Ca2Pt4GaGe3 (112) (P-4m2, tetragonal); DFT (r2SCAN); surface energy σ 0.93 J/m2
Y3InO (221) (Pm-3m, cubic); DFT (r2SCAN); surface energy σ 1.13 J/m2
Rb8Na16Sb7PSe32 (001) (I-42m, tetragonal); DFT (r2SCAN); surface energy σ 0.43 J/m2
rock-salt RbI (110) (Fm-3m, cubic); DFT (r2SCAN); surface energy σ 0.15 J/m2
Fe2Co13 (31-3) (C2/m, monoclinic); DFT (r2SCAN); surface energy σ 2.49 J/m2
FeCo4Al (20-1) (C2/m, monoclinic); DFT (r2SCAN); surface energy σ 2.38 J/m2
Zr4IrCu (110) (I422, tetragonal); DFT (r2SCAN); surface energy σ 1.94 J/m2
filled beta-Mn-type Mo3Ni2N (211), NSP calculation; DFT (r2SCAN); surface energy σ 2.90 J/m2